tetragonal LaPd2Sb2 (P4/nmm), (102) facet by r2SCAN+rVV10 → surface energy σ 1.09 J m-2
orthorhombic Mo2CoB2 (Immm) by DFT-r2SCAN → E_f -0.46 eV atom⁻¹